Simulation summary

Ba2SO (space group P4/mmm) by DFT-LDA (remark: doubtful: it includes the strain energy of another functional's geometry) -> BaO–BaS mixing energy (Fm-3m endmembers as reference) 230.0 meV atom⁻¹